Relaxed structures from a DFT study of these cases:
- tetrakis(ethylmethylamido)hafnium adsorbed on Si0.5Ge0.5(100)-(2×1), with one H on each dimer atom
- the reaction Ge-H* + Hf(NEtMe)4 → Ge-Hf(NEtMe)3* + HNEtMe (Hf(NEtMe)4 = tetrakis(ethylmethylamido)hafnium) on Si0.5Ge0.5(100)-(2×1), with one H on each dimer atom
- the reaction Si-H* + Hf(NEtMe)4 → Si-Hf(NEtMe)3* + HNEtMe (Hf(NEtMe)4 = tetrakis(ethylmethylamido)hafnium) on Si0.5Ge0.5(100)-(2×1), with one H on each dimer atom
- the reaction Si-H* + Hf(NEtMe)4 → Si-NEtMe* + HfH(NEtMe)3 (Hf(NEtMe)4 = tetrakis(ethylmethylamido)hafnium) on Si0.5Ge0.5(100)-(2×1), with one H on each dimer atom

They can include metastable forms and reference structures, such as a clean host or a free molecule. Learned potentials proposed many of the starting structures, and made any amorphous part.

A slab (C9Ge28H47HfN3Si28), relaxed in r2SCAN+rVV10 with the first 32 atoms held:
116
Lattice="11.0667 0 0 0 11.0667 0 0 0 32.5" pbc="T T F"
H 3.598 0.842 6.015
H 9.121 0.841 6.006
H 4.704 1.916 6.021
H 10.257 1.954 6.036
H 0.807 3.582 6.037
H 6.372 3.599 6.017
H 1.93 4.685 6.029
H 7.483 4.721 6.046
H 9.133 6.326 6.044
H 3.584 6.371 6
H 4.724 7.488 6.036
H 10.237 7.505 6.044
H 0.831 9.102 6.049
H 6.342 9.119 6.042
H 1.928 10.234 6.017
H 7.467 10.225 6.018
Ge 2.767 0 6.959
Ge 8.3 0 6.959
Si 0 2.767 6.959
Ge 5.533 2.767 6.959
Ge 2.767 5.533 6.959
Si 8.3 5.533 6.959
Si 0 8.3 6.959
Si 5.533 8.3 6.959
Si 1.383 1.383 8.343
Ge 6.917 1.383 8.343
Si 4.15 4.15 8.343
Ge 9.683 4.15 8.343
Si 1.383 6.917 8.343
Si 6.917 6.917 8.343
Ge 4.15 9.683 8.343
Ge 9.683 9.683 8.343
Si 2.72 2.81 9.674
Si 0.049 5.509 9.703
Ge 5.53 5.534 9.724
Ge 2.754 8.28 9.74
Si 8.262 8.301 9.686
Si 5.548 11.047 9.712
Ge 11.066 0.046 9.765
Ge 8.336 2.741 9.786
Ge 4.114 1.385 10.979
Ge 9.666 6.896 10.984
Si 1.36 4.122 11.141
Si 6.94 4.166 11.058
Si 1.398 9.698 11.061
Si 9.723 1.41 11.235
Ge 4.151 6.916 11.225
Ge 6.911 9.668 11.16
Ge 5.541 2.771 12.35
Si 8.282 5.546 12.361
Ge 0 8.301 12.362
Si 2.766 11.065 12.357
Si 0.028 2.778 12.61
Ge 2.705 5.493 12.624
Si 5.542 8.305 12.623
Ge 8.35 11.06 12.621
Si 1.459 1.286 13.847
Si 6.988 6.847 13.833
Si 4.091 9.772 13.812
Ge 6.839 1.437 13.919
Ge 4.224 4.074 13.92
Ge 9.646 4.294 13.884
Si 9.789 9.598 13.88
Ge 1.237 6.945 13.971
Si 5.016 0.439 15.092
Ge 3.299 2.167 15.132
Ge 7.763 3.341 15.136
Si 6.048 5.085 15.087
Ge 8.814 7.781 15.092
Ge 2.286 8.85 15.083
Si 0.524 10.546 15.052
Si 10.53 6.032 15.331
H 10.442 2.176 16.223
H 5.359 0.031 16.489
H 0.6 3.425 16.457
H 5.689 5.487 16.484
H 8.329 8.261 16.469
H 2.718 8.588 16.536
H 0.175 10.868 16.467
H 2.951 2.524 16.587
H 8.112 3.027 16.604
C 0.021 2.644 16.982
H 0.744 1.893 17.324
H 7.982 5.876 17.704
Hf 10.668 5.17 17.99
N 10.322 3.202 18.077
H 9.021 1.574 18.2
H 2.584 7.14 18.242
H 0.854 7.427 18.168
H 6.42 7.571 18.38
H 8.014 8.309 18.576
H 2.138 2.814 18.796
N 1.392 5.486 18.833
C 7.998 6.148 18.772
C 1.639 6.919 18.751
C 9.669 2.177 18.857
C 7.354 7.521 18.942
H 3.399 4.953 19.066
H 10.432 1.482 19.243
N 9.374 6.064 19.246
H 7.368 5.402 19.284
H 8.05 3.375 19.627
C 2.433 4.807 19.576
H 1.659 7.388 19.746
C 2.173 3.326 19.758
C 8.856 2.744 20.002
H 7.127 7.721 19.99
H 2.972 2.876 20.349
H 1.224 3.154 20.271
H 8.414 1.937 20.589
H 2.538 5.287 20.563
C 9.542 6.443 20.632
H 9.48 3.349 20.663
H 9.343 7.508 20.803
H 10.566 6.237 20.952
H 8.863 5.873 21.284

A slab (C9Ge28H47HfN3Si28), relaxed in r2SCAN+rVV10 with the first 32 atoms held:
116
Lattice="11.0667 0 0 0 11.0667 0 0 0 32.5" pbc="T T F"
H 3.598 0.842 6.015
H 9.121 0.841 6.006
H 4.704 1.916 6.021
H 10.257 1.954 6.036
H 0.807 3.582 6.037
H 6.372 3.599 6.017
H 1.93 4.685 6.029
H 7.483 4.721 6.046
H 9.133 6.326 6.044
H 3.584 6.371 6
H 4.724 7.488 6.036
H 10.237 7.505 6.044
H 0.831 9.102 6.049
H 6.342 9.119 6.042
H 1.928 10.234 6.017
H 7.467 10.225 6.018
Ge 2.767 0 6.959
Ge 8.3 0 6.959
Si 0 2.767 6.959
Ge 5.533 2.767 6.959
Ge 2.767 5.533 6.959
Si 8.3 5.533 6.959
Si 0 8.3 6.959
Si 5.533 8.3 6.959
Si 1.383 1.383 8.343
Ge 6.917 1.383 8.343
Si 4.15 4.15 8.343
Ge 9.683 4.15 8.343
Si 1.383 6.917 8.343
Si 6.917 6.917 8.343
Ge 4.15 9.683 8.343
Ge 9.683 9.683 8.343
Si 2.721 2.811 9.673
Si 0.051 5.513 9.701
Ge 5.534 5.532 9.725
Ge 2.753 8.277 9.742
Si 8.261 8.301 9.687
Si 5.55 11.048 9.711
Ge 11.064 0.046 9.764
Ge 8.333 2.737 9.787
Ge 4.118 1.389 10.976
Ge 9.67 6.9 10.986
Si 1.364 4.13 11.137
Si 6.939 4.161 11.061
Si 1.393 9.696 11.058
Si 9.715 1.399 11.236
Ge 4.158 6.918 11.226
Ge 6.909 9.669 11.162
Si 2.772 11.058 12.341
Ge 5.532 2.777 12.361
Si 8.296 5.535 12.355
Ge 11.053 8.318 12.372
Si 0.027 2.777 12.587
Ge 2.71 5.503 12.624
Si 5.546 8.307 12.629
Ge 8.341 11.051 12.639
Si 1.456 1.289 13.8
Si 7.007 6.84 13.819
Si 4.088 9.777 13.818
Ge 6.828 1.438 13.928
Ge 4.216 4.085 13.939
Ge 9.661 4.277 13.882
Si 9.774 9.592 13.922
Ge 1.238 6.96 13.957
Si 0.518 10.588 15.043
Si 4.994 0.454 15.1
Ge 3.258 2.171 15.121
Ge 7.768 3.341 15.13
Si 6.071 5.087 15.076
Ge 8.824 7.735 15.125
Ge 2.267 8.877 15.087
Si 10.576 5.988 15.329
H 0.211 10.984 16.45
H 5.332 0.042 16.497
H 5.776 5.498 16.483
H 8.273 8.162 16.498
H 2.805 2.497 16.552
H 8.066 3.051 16.61
H 2.677 8.634 16.553
H 3.451 5.583 16.681
H 0.348 2.716 16.859
H 9.821 1.973 17.002
H 2.057 6.565 17.096
C 2.81 5.878 17.522
C 10.645 2.404 17.584
H 10.447 8.956 17.772
Hf 0.227 5.134 17.891
H 0.02 1.601 18.188
H 3.911 3.575 18.212
N 2.174 4.741 18.164
H 3.408 6.473 18.227
H 9.111 6.899 18.348
N 10.206 3.52 18.411
H 8.924 9.325 18.593
C 9.904 8.859 18.715
H 2.084 2.024 18.798
H 8.418 2.57 18.918
C 3.113 3.918 18.89
C 9.755 7.39 19.094
N 11.019 6.668 19.158
C 9.252 3.092 19.412
C 2.454 2.723 19.548
H 10.446 9.416 19.481
H 8.163 4.946 19.602
H 3.616 4.538 19.651
H 1.224 8.18 19.941
H 9.726 2.347 20.071
H 9.227 7.307 20.058
H 3.167 2.192 20.18
H 1.61 3.037 20.168
C 8.714 4.245 20.234
C 0.857 7.173 20.172
H 1.722 6.514 20.261
H 9.527 4.792 20.717
H 8.036 3.88 21.006
H 0.362 7.219 21.152

A slab (C3Ge28H31NSi28), relaxed in r2SCAN+rVV10 with the first 32 atoms held:
91
Lattice="11.0667 0 0 0 11.0667 0 0 0 32.5" pbc="T T F"
H 3.598 0.842 6.015
H 9.121 0.841 6.006
H 4.704 1.916 6.021
H 10.257 1.954 6.036
H 0.807 3.582 6.037
H 6.372 3.599 6.017
H 1.93 4.685 6.029
H 7.483 4.721 6.046
H 9.133 6.326 6.044
H 3.584 6.371 6
H 4.724 7.488 6.036
H 10.237 7.505 6.044
H 0.831 9.102 6.049
H 6.342 9.119 6.042
H 1.928 10.234 6.017
H 7.467 10.225 6.018
Ge 2.767 0 6.959
Ge 8.3 0 6.959
Si 0 2.767 6.959
Ge 5.533 2.767 6.959
Ge 2.767 5.533 6.959
Si 8.3 5.533 6.959
Si 0 8.3 6.959
Si 5.533 8.3 6.959
Si 1.383 1.383 8.343
Ge 6.917 1.383 8.343
Si 4.15 4.15 8.343
Ge 9.683 4.15 8.343
Si 1.383 6.917 8.343
Si 6.917 6.917 8.343
Ge 4.15 9.683 8.343
Ge 9.683 9.683 8.343
Si 2.724 2.807 9.675
Si 0.051 5.512 9.704
Ge 5.535 5.532 9.72
Ge 2.753 8.277 9.742
Si 8.258 8.303 9.688
Si 5.549 11.047 9.715
Ge 11.065 0.044 9.76
Ge 8.333 2.741 9.787
Ge 4.116 1.383 10.986
Ge 9.663 6.899 10.984
Si 1.366 4.124 11.137
Si 6.937 4.166 11.061
Si 1.395 9.7 11.057
Si 9.72 1.401 11.226
Ge 4.161 6.916 11.219
Ge 6.906 9.666 11.169
Ge 5.535 2.778 12.362
Si 8.286 5.543 12.362
Ge 11.049 8.322 12.362
Si 2.766 11.056 12.358
Si 0.032 2.769 12.585
Ge 2.725 5.492 12.614
Si 5.533 8.303 12.637
Ge 8.344 11.064 12.628
Si 1.457 1.288 13.826
Si 6.986 6.841 13.841
Si 4.08 9.771 13.835
Ge 6.835 1.441 13.923
Ge 4.226 4.077 13.949
Ge 9.652 4.261 13.867
Ge 1.279 6.983 13.931
Si 9.78 9.615 13.905
Si 5.009 0.448 15.099
Ge 3.275 2.164 15.139
Ge 7.786 3.326 15.149
Si 6.07 5.076 15.113
Ge 8.777 7.808 15.116
Ge 2.266 8.871 15.125
Si 0.511 10.588 15.074
Si 10.52 6.092 15.188
H 1.704 4.945 16.096
H 5.355 0.043 16.494
H 5.726 5.489 16.507
H 8.324 8.219 16.527
H 0.162 10.994 16.469
H 2.876 2.481 16.589
H 8.17 2.967 16.596
H 2.67 8.534 16.57
N 10.97 5.706 16.808
H 0.746 3.783 17.009
C 1.065 4.839 16.981
H 9.075 6.134 17.609
C 9.975 5.572 17.862
H 9.69 4.522 18.017
H 2.784 4.536 18.24
C 1.887 5.159 18.221
H 2.191 6.207 18.216
H 10.353 5.968 18.809
H 1.332 4.963 19.138

A slab (C12Ge28H56HfN4Si28), relaxed in r2SCAN+rVV10 with the first 32 atoms held:
129
Lattice="11.0667 0 0 0 11.0667 0 0 0 32.5" pbc="T T F"
H 3.598 0.842 6.015
H 9.121 0.841 6.005
H 4.704 1.916 6.021
H 10.257 1.954 6.036
H 0.807 3.582 6.037
H 6.372 3.599 6.016
H 1.93 4.685 6.029
H 7.483 4.721 6.046
H 9.133 6.326 6.044
H 3.584 6.371 6
H 4.724 7.489 6.036
H 10.237 7.505 6.044
H 0.831 9.102 6.049
H 6.342 9.119 6.042
H 1.928 10.234 6.016
H 7.467 10.225 6.018
Ge 2.767 0 6.959
Ge 8.3 0 6.959
Si 0 2.767 6.959
Ge 5.533 2.767 6.959
Ge 2.767 5.533 6.959
Si 8.3 5.533 6.959
Si 0 8.3 6.959
Si 5.533 8.3 6.959
Si 1.383 1.383 8.343
Ge 6.917 1.383 8.343
Si 4.15 4.15 8.343
Ge 9.683 4.15 8.343
Si 1.383 6.917 8.343
Si 6.917 6.917 8.343
Ge 4.15 9.683 8.343
Ge 9.683 9.683 8.343
Si 2.724 2.807 9.676
Si 0.051 5.513 9.703
Ge 5.535 5.533 9.72
Ge 2.751 8.28 9.741
Si 8.258 8.302 9.689
Si 5.55 11.047 9.715
Ge 11.064 0.049 9.76
Ge 8.335 2.737 9.784
Ge 4.117 1.383 10.985
Ge 9.666 6.899 10.987
Si 1.366 4.128 11.138
Si 6.937 4.158 11.054
Si 1.395 9.707 11.056
Si 9.718 1.4 11.233
Ge 4.16 6.92 11.217
Ge 6.907 9.667 11.17
Ge 5.536 2.775 12.359
Si 8.285 5.532 12.352
Ge 11.046 8.336 12.359
Si 2.77 11.058 12.36
Si 0.038 2.766 12.589
Ge 2.729 5.495 12.613
Si 5.533 8.305 12.636
Ge 8.342 11.059 12.637
Si 1.461 1.287 13.829
Si 6.984 6.826 13.82
Si 4.081 9.774 13.843
Ge 6.829 1.438 13.925
Ge 4.228 4.077 13.942
Ge 9.635 4.238 13.868
Ge 1.286 6.999 13.913
Si 9.777 9.613 13.922
Si 5.003 0.455 15.11
Ge 3.268 2.178 15.145
Si 6.067 5.076 15.109
Si 10.528 6.073 15.126
Ge 8.778 7.774 15.098
Ge 2.261 8.879 15.13
Si 0.509 10.597 15.081
Ge 7.77 3.317 15.162
H 5.363 0.039 16.498
H 5.726 5.499 16.501
H 10.902 5.734 16.527
H 8.292 8.095 16.515
H 0.172 11.026 16.471
H 2.865 2.537 16.584
H 8.157 2.943 16.601
H 10.73 3.085 16.625
H 2.657 8.528 16.574
H 8.613 10.799 16.617
H 10.196 9.107 17.458
H 0.601 1.96 17.607
C 0.097 2.939 17.629
C 8.369 10.96 17.683
H 7.979 0.912 17.774
H 0.885 3.696 17.762
H 9.197 4.6 17.759
H 7.546 10.275 17.93
H 2.77 0.241 18.043
C 10.071 9.436 18.504
N 9.525 10.783 18.534
H 4.208 1.02 18.723
N 10.161 2.986 18.675
C 9.512 4.275 18.765
H 8.213 8.352 18.867
H 0.013 9.457 18.93
C 3.288 0.487 18.975
H 10.233 5.039 19.104
H 9.672 7.411 19.165
H 7.556 3.55 19.315
C 9.231 8.407 19.257
H 2.204 2.3 19.37
H 3.569 10.618 19.461
Hf 10.273 1.224 19.69
C 8.301 4.263 19.678
H 7.843 5.253 19.711
C 2.393 1.344 19.869
N 1.12 0.73 20.194
H 9.172 8.665 20.317
H 7.522 0.182 20.418
H 8.57 3.972 20.694
H 1.766 9.816 20.67
H 2.938 1.585 20.797
C 1.239 10.675 21.107
N 9.051 1.306 21.327
C 7.729 0.707 21.353
H 0.245 10.318 21.406
H 6.946 1.468 21.498
H 10.72 3.438 21.744
H 1.771 10.956 22.029
H 7.627 11.045 22.172
H 0.428 2.025 22.469
C 9.325 1.997 22.572
C 10.661 2.722 22.57
H 8.52 2.726 22.768
H 9.294 1.289 23.417
H 10.795 3.279 23.499
